First-principles data

PBEsol+D3(BJ) predicts that MgHg2BeZn2S6 (#8) (remark: doubtful: it includes the strain energy of another functional's geometry) has a MgHg2Zn3S6–MgHg2Be3S6 mixing energy (Cm endmembers as reference) of 10.12 meV atom⁻¹.